Simulation summary

Ta (space group Im-3m), Zn migration by the vacancy mechanism, path: the lowest for long-range travel, on Ta's site, paired with a vacancy of Ta / DFT-PBEsol (remark: a rival form or path lies close; this method missed its lab check) / lowest eigenvalue of the saddle-point elastic dipole tensor relative to the orientation-averaged ground state (positive for lattice expansion): -3.3 eV / second-largest eigenvalue of the migration dipole tensor P_sad − ⟨Pgs⟩, ground state averaged over its orientations, positive sign for dilation: 2.3 eV / highest principal value of the activation elastic dipole tensor (saddle point minus orientation-averaged ground state, positive for expansion): 2.6 eV
B transport along the (11-23)/[1-100] symmetric tilt grain boundary in hexagonal close-packed Ru / RPBE (remark: the same calculation in r2SCAN missed its lab check) / activation energy for migration of interstitial B along [1-100]: 1.21 eV / activation energy for migration of interstitial B along [11-2-2]: 1.49 eV
SiH3CH3 on Si-terminated Mo3Si(110) with 8.9 preadsorbed Si atoms per nm², in-plane cell area 1.35 nm² / rev-vdW-DF2 (remark: this method missed its lab check on clean surfaces) / adsorption energy, with more negative values meaning stronger binding: -0.38 eV
IrAl (space group Pm-3m), He bound to the Ir vacancy / RPBE on rescaled r²SCAN geometries (remark: not checked against measurements; the real crystal is probably full of vacancies, unlike this ideal one) / common logarithm of the vacancy content per matrix atom that puts half of the He in He–vacancy complexes at 100 °C: -55.1 / common logarithm of the vacancy content per matrix atom that puts half of the He in He–vacancy complexes at 400 °C: -30.3 / common logarithm of the vacancy content per matrix atom that puts half of the He in He–vacancy complexes at 800 °C: -18.9